We ran r2SCAN ΔSCF on r2SCAN+rVV10 geometries on a surface Hf atom (bonded to 6 O, and to Cl of the adsorbate; 1.5 Å below the adsorbate-free surface's top heavy atom) beside intact adsorbed SiH3Cl on OH-terminated m-HfO2(-111) (terminal OH: 2.3 nm⁻², bridging OH: 2.3 nm⁻²) (adsorption density 0.76 nm⁻²) (remark: its lab check passed, but had no case like this; partly dissociated, with a bond stretched by over 18%; at best metastable, as a reacted form is lower; less sure for a transition metal in a compound) and found that its Hf 4f7/2 BE shift from the substrate signal is 0.21 eV, its Hf 4f7/2 CLS in the initial-state approximation, relative to the substrate peak is 0.12 eV and its Hf 4f7/2 XPS shift due to final-state effects, measured from the substrate's own peak is 0.09 eV.